WMo$_{3}$ [No. 10], uniaxial [100] strain of +3%; SCAN; mean density of states in a window of roughly ±0.2 eV centred on E$_{F}$: 0.516 states/eV per atom; average Fermi velocity: 7.704 10⁵ m/s
ZrVSi$_{2}$ [No. 26], with the lattice vectors of ZrTiSi$_{2}$; GGA-PBEsol; mean density of states in a window of roughly ±0.2 eV centred on E$_{F}$: 0.724 states/eV per atom
NbPtS$_{2}$Se$_{2}$ [No. 10]; GGA-PBE; mean density of states in a window of roughly ±0.2 eV centred on E$_{F}$: 0.642 states/eV per atom
NbReS$_{4}$ [No. 160], P = 1.5 GPa; LDA; mean density of states in a window of roughly ±0.2 eV centred on E$_{F}$: 0.640 states/eV per atom; largest local magnetic moment (spin contribution): 0.000 μB
Si$_{2}$CGe [No. 31], +1.5% (001) biaxial strain; GGA-PBE; mean density of states in a window of roughly ±0.2 eV centred on E$_{F}$: 0.181 states/eV per atom
MnGa [No. 221]; GGA-PBE; mean density of states in a window of roughly ±0.2 eV centred on E$_{F}$: 0.880 states/eV per atom; average Fermi velocity: 2.899 10⁵ m/s; spin polarisation in the vicinity of the Fermi level: -63.16 %; largest local magnetic moment (spin contribution): 1.918 μB; orientationally averaged unscreened plasma frequency: 4.393 eV; orientationally averaged ρλ figure of merit: 9.637 10⁻¹⁶ Ω m²
B2 GdMg; r²SCAN (remark: doubtful); mean density of states in a window of roughly ±0.2 eV centred on E$_{F}$: 0.668 states/eV per atom; spin polarisation in the vicinity of the Fermi level: -0.46 %
Zr$_{2}$Ti$_{2}$CoPt [No. 12]; GGA-PBE; mean density of states in a window of roughly ±0.2 eV centred on E$_{F}$: 0.926 states/eV per atom